Formula  Space group  System  Theory  Remark  Result
transfer of SiI2 from adsorbed cyclo[C(CH2CH3)(SiI2)CHCHCHCH] to the Ni-terminated δ-Ni2Si(100) surface (axes b < a < c) to leave adsorbed ethylcyclopentadienyl  -  -  rev-vdW-DF2  not checked against measurements; a bond is so stretched that an adsorbate may be little more than its pieces  reaction energy relative to isolated adsorbed species, without coadsorbate interactions -0.63 eV
Al(Me-amd)I* + I* formation from Al(Me-amd)I2* on the Al/Sc-terminated (111) facet of Al3Sc  -  Me-amd: N,N'-dimethylacetamidinate  harmonic transition-state theory on RPBE//rev-vdW-DF2  an adsorbate has partly split  base-10 logarithm of the forward reaction rate constant in s⁻¹ at 200 °C 11.6; base-10 logarithm of the forward reaction rate constant in s⁻¹ at 300 °C 11.7; base-10 logarithm of the forward reaction rate constant in s⁻¹ at 400 °C 11.8
unsupported 5-cation-layer HfO2 (-111) slab cleaved from the monoclinic P21/c phase  -  surface cell: 2 × 1, adsorbates: none  r2SCAN+rVV10  not checked against measurements; the k-mesh can miss a band edge  electron affinity from the bulk CBM, averaged over both surfaces 2.73 eV
hexagonal gallium nitride  -  substitutional Sb on the Ga site (Sb_{Ga}), charge state 0, defect concentration 1×10²⁰ cm⁻³, orientational average  HSE06 (partly with r2SCAN force constants) + T-matrix and Boltzmann transport  the same calculation in r2SCAN missed its lab check  lattice contribution to thermal conductivity at 300 K including boundary scattering with Lb = 20 nm 15.8 W/m-K; lattice contribution to thermal conductivity at 300 K including boundary scattering with Lb = 100 nm 31.8 W/m-K; lattice contribution to thermal conductivity at 300 K including boundary scattering with Lb = 1000 nm 51.8 W/m-K
amorphous InGaZnO4 of low density (5.53 g/cm³)  -  Ga atom (bonded to 5 O; 3.73 Å from the defect) at an O vacancy (charge 0; the missing O was bonded to 1 Ga and 3 Zn; nearest metals Zn at 1.7 Å, Ga at 1.8 Å, Zn at 2.2 Å, Zn at 3.3 Å and Zn at 3.5 Å)  r2SCAN  such values missed their lab check; a learned potential made the glass  nuclear quadrupole coupling constant C_Q of ⁷¹Ga -10.6 MHz; quadrupole asymmetry parameter η 0.49
Al-doped rutile TiO2 with 2 Al replacing Ti and 1 O vacancy per 16 formula units  -  lowest arrangement found, (001) film at -2% biaxial strain, space group Fmm2, the ideal rutile cell's axes a ≤ b  r2SCAN+rVV10  not checked against measurements; the rutile cell can't hold a distortion that may lower it; functionals disagree on whether it's polar; the cell is polar, so this may be a frozen ferroelectric's response; undoped rutile TiO2 comes out much too soft; includes local shifts around the defects  ionic polarisation using formal charges 7.4 μC/cm2
amorphous SiO2 (low density)  -  one Ne atom, diffusion bottleneck of a single cell, in an Si8O8 ring, centered 2.29 Å from the closest atom of the guest-free glass, closest contact d(Ne–O) = 2.51 Å  r2SCAN+rVV10  the glass is a bond-switching model  jump length across the barrier 4.1 Å; net displacement of the most displaced host atom in the barrier-crossing event 0.1 Å; migration energy Em for that individual jump from its shallower side, computed with coarser settings 0.23 eV; single-hop migration barrier from the deeper site (coarser settings) 0.25 eV
Cd  P63/mmc  slip by 1/3[-1-123] on (11-22)  LDA on r2SCAN geometries  not checked against measurements  unstable stacking fault energy γ_usf with in-plane relaxation also allowed 372 mJ/m²
an isolated pair of neutral H and Sc atoms  -  lowest electronic state found, the interaction energy over the bare nuclei's repulsion  scalar-relativistic r2SCAN  not checked against measurements  interatomic screening function at 0.05 Å separation 0.712; interatomic screening function at 0.07 Å separation 0.638; interatomic screening function at 0.1 Å separation 0.544; interatomic screening function at 0.125 Å separation 0.482; interatomic screening function at 0.15 Å separation 0.433; interatomic screening function at 0.2 Å separation 0.358
interstitially segregated N at the Σ3 (111)[1-10] STGB in bcc Mo  -  0.17 nm² of boundary per N atom, tensile test along the boundary normal at T = 0 K, in-plane lattice constants held fixed, 30-site bicrystal, shortest in-plane dimension 4.5 Å, boundary separation 14 Å  PBEsol  not checked against measurements; the boundary with N gave way in part first, so it may depend much on the loading steps; too small to tell from the scatter between runs  ideal tensile strength change vs. pristine GB -6.2 %
polar orthorhombic (Pca21) HfO2 with Cd on 9.38% of the cation sites and compensating vacancies on 4.69% of the O sites  -  stress-free, one quasi-random Hf29Cd3O61 cell  HSE06  not checked against measurements  bulk modulus (Voigt–Reuss–Hill average) 203 GPa; shear modulus G (VRH) 91 GPa
a-In-Ga-O (cation ratio In:Ga = 3:1)  -  Ga atom (neighbours O at 1.85, 1.85 and 1.89 Å; H at 1.65 Å; nearest metal In at 3.33 Å; 1.65 Å from the defect) at an O vacancy holding one H (charge -1; as H on metal; the missing O was bonded to 2 In and 1 Ga; nearest metals In at 2.0 Å, In at 2.0 Å, In at 3.4 Å, In at 3.4 Å and In at 3.5 Å)  r2SCAN  such values missed their lab check; a learned potential made the glass; metals trap two of the electrons, and in HSE06 such forms are almost never as stable as charge +1  nuclear quadrupole coupling constant C_Q of ⁷¹Ga 22.8 MHz; quadrupole asymmetry parameter η 0.59
SiO2/Si(110) interface  -  O atom (bonded to 2 Si at 1.63 to 1.67 Å with an angle of 127°; 3.3 Å from the defect's centre; 0.9 Å into the amorphous SiO2 from the interface) at a Si dangling bond (backed by three Si, a centre of the Pb family) (charge 0; spin moment 1 μB; 0.9 Å into the Si from the interface) in a stack  r2SCAN ΔSCF on HSE06 geometries  atoms' shifts narrowly missed their lab check; one small model of the interface; the mean of any spin-split line  O 1s BE shift vs. the same atom without the defect -0.01 eV
reaction Pt(C2H4)(CO)2(g) + e⁻ → Pt(C2H4)(CO)⁻(g) + CO(g)  -  -  B2GP-PLYP-D3(BJ)//ωB97X-D3(BJ)  not checked against measurements  0 K thermochemical threshold energy 0.72 eV
amorphous In-Ga-Zn oxide (In:Ga:Zn = 5:1:3)  -  O atom (neighbours Zn at 1.92 Å (which has 4 O), Zn at 2.10 Å (4 O), In at 2.12 Å (5 O), In at 2.29 Å (4 O); 2.8 Å from the defect) at an O vacancy (charge +1; the missing O was bonded to 3 In and 1 Zn; nearest metals In at 1.9 Å, In at 2.1 Å, In at 2.7 Å, Zn at 2.7 Å and In at 3.6 Å)  r2SCAN  not checked against measurements; a learned potential made the glass; it may ionize in a larger cell; this form is never the stable one in HSE06  contact hyperfine parameter for O-17 -49.8 MHz; smallest-magnitude principal component of the oxygen-17 hyperfine interaction -40.7 MHz; ¹⁷O hyperfine coupling Ayy (intermediate-magnitude principal value) -41.0 MHz; largest-magnitude principal component of the oxygen-17 hyperfine interaction -67.8 MHz
B31 nickel monosilicide  -  substitutional P on the Ni site (P_{Ni})  r2SCAN  not checked against measurements  minimum principal component of the elastic dipole tensor (positive = expansive) 0.6 eV; P2, elastic dipole tensor eigenvalue with P1 ≤ P2 ≤ P3 (positive for expansion) 13.2 eV; highest principal component of the elastic dipole tensor, P_max (positive for expansion of the host) 14.3 eV
pair of neutral Mg and Se atoms in vacuum  -  state: lowest found, ratio: interaction energy / unscreened nuclear repulsion energy  scalar-relativistic r2SCAN  not checked against measurements  interatomic screening function at 0.5 Å separation 0.0707; interatomic screening function at 0.6 Å separation 0.0496; interatomic screening function at 0.7 Å separation 0.0337; interatomic screening function at 0.8 Å separation 0.0229; interatomic screening function at 0.9 Å separation 0.0160; interatomic screening function at 1 Å separation 0.0115
Si dangling bond back-bonded to two Si atoms and one O atom near the interface of the HfO2/nitrided SiO2/Si(001) stack  -  interface 1 (SiO2 on the upper Si(001) face), 0.4 Å into the Si  HSE06  one site in one model; this method failed its lab check  ε_vert(-1→0) − EV(Si) 0.57 eV; reorganization energy in the final charge state, q = -1 → 0 0.54 eV; mass-weighted displacement ΔQ between charge states 0 and -1 3.5 amu^½ Å
atomic H adsorbed on GaAs(110), with one OH on each top Ga and one H on each top As  -  coverage 0.74 per nm², reacted: OH2 (with OH from the surface, unbound)  r2SCAN+rVV10  not checked against measurements; the surface is metastable, as it has a lower form; other products may be lower  adsorption energy of the reacted state relative to the gas-phase molecule (negative if exothermic) -1.53 eV
Ti substitutional at the S site of freestanding single-layer 2H-WS2  -  -  HSE06  not checked against measurements  formation energy when neutral (from hcp Ti and α-S) 2.94 eV
lone tungsten adatom on a pseudomorphic Zn monolayer film on Cu(100)  -  -  PBEsol  not checked against measurements; a lower route may have been missed; the adatom is metastable, as it's lower once it enters or rearranges the surface; functionals disagree on its spin; the added element's arrangement is assumed  activation barrier for atomic exchange between the adatom and the surface layer 0.131 eV
gas-phase ion-pair formation e⁻ + Mo(allyl)(CO)2 → Mo(CO)2⁺ + allyl⁻ + e⁻  -  -  PBE0-D3(BJ)//ωB97X-D3(BJ)  not checked against measurements; a ground state's spin is unsure  0 K thermochemical threshold energy 9.59 eV
BN  F-43m  interstitial Na, charge +1, no free-carrier scattering, 1e20 defects/cm³, 300 K, relaxation-time approximation  PBEsol (partly with r2SCAN force constants) + T-matrix and Boltzmann transport  the same calculation in r2SCAN missed its lab check on dopants that give free carriers; the defect's scattering is probably a little low  frequency below which phonons carry 50% of the heat 5.2 THz; mean free path below which phonons carry 50% of the heat 780 nm
pair of neutral Be and K atoms in vacuum  -  energies in the center-of-mass system, classical scattering by the repulsive branch of the lowest state identified  scalar-relativistic MP2  not checked against measurements  cross section for momentum transfer at an energy of 100 eV 2.01 Å²; cross section for momentum transfer at an energy of 300 eV 0.920 Å²; cross section for momentum transfer at an energy of 1000 eV 0.349 Å²; cross section for momentum transfer at an energy of 3000 eV 0.123 Å²